Calculated properties

When Y4Ni2Si3Ge [Cm] is calculated with HSE06 (remark: doubtful: it includes the strain energy of another functional's geometry), the mixing energy relative to Y2NiSi2 and Y2NiGe2 in the C2/m structure is 0.978 meV/atom.